DFT results

PET-OMAD-S (machine-learned potential) gives WZ GaAs a stiffness matrix element C44 of 30.46 GPa, a Hill-averaged Poisson ratio of 0.262, a Vickers hardness HV from an empirical formula of 5.546 GPa, a polycrystalline longitudinal sound velocity of 4.643 km/s, a shear sound speed (polycrystalline) of 2.636 km/s and an elastic Debye temperature θD of 308.1 K. As measured, GaAs (F-43m) has a Poisson's ratio of 0.24, a longitudinal speed of sound of 5.2 km/s (293 K) and a transverse speed of sound of 3.35 km/s (300 K). As measured, GaAs (phase not stated) has a Knoop hardness of 750 kgf/mm² (single crystal, 25 g indentation load). As measured, GaAs (zincblende, F-43m) has a Debye temperature of 355 K.
PET-OMAD-S (machine-learned potential) predicts that ordered Cd₀.₂Mg₀.₈S (R3m) has a stiffness matrix element C44 of 15.51 GPa.
PET-OMAD-S (machine-learned potential) predicts that PbZnSe2 (R-3m) has a stiffness matrix element C44 of 26.04 GPa, a Hill-averaged Poisson ratio of 0.353, a polycrystalline longitudinal sound velocity of 3.372 km/s, a shear sound speed (polycrystalline) of 1.608 km/s and an elastic Debye temperature θD of 189.6 K.
SevenNet-0 (machine-learned potential) predicts that HfSiC₂ (P3m1) has a stiffness matrix element C44 of 37.21 GPa and a Hill-averaged Poisson ratio of 0.363.